Calculated properties

MgCoF<sub>5</sub> [C2/c, monoclinic]; vdW-DF2 (remark: not the ground state); largest spin moment on one atom 3.115 μB
SnSi<sub>5</sub> [P3m1, trigonal]; OFR2; density of states within about 0.4 eV of the Fermi level 0.096 states/eV per atom